First-principles data

r2SCAN+rVV10 gives CrVF6 in R-3 a volume of 11.5 Å³ per atom.

PBEsol gives Li2PtH6 in No. 225 a volume of 8.0 Å³ per atom.

r2SCAN gives Cu3FePdO8 in R3m a volume of 10.9 Å³ per atom.

r2SCAN+rVV10 predicts that Ni2FeCl7 in C2/m has a volume of 20.9 Å³ per atom.

PBE predicts that SiAs2O4F2 in No. 2 has a volume of 18.4 Å³ per atom.

r2SCAN predicts that SrBe5N4 in No. 82 has a volume of 8.1 Å³ per atom.

r2SCAN predicts that Ag2Zr2F11 in No. 65 has a volume of 16.1 Å³ per atom.

LAK predicts that Mg2ZnP2 in No. 156 has a volume of 18.5 Å³ per atom.